amorphous HfO2 with 6.7 OH per nm², reaction O-H* + CoCp(CO)2 → O-Co(CO)2* + CpH (CoCp(CO)2 = dicarbonyl(cyclopentadienyl)cobalt), 1.19 nm² cell
functional: optB88-vdW//r2SCAN+rVV10
remark: not checked against measurements; one patch of a glass that a learned potential made; other bonds change too
reaction energy to the adsorbed products, relative to the separated reactants: 0.19 eV
overall reaction energy, separated reactants to separated products: 0.51 eV
byproduct desorption energy, E<sub>des</sub>: 0.32 eV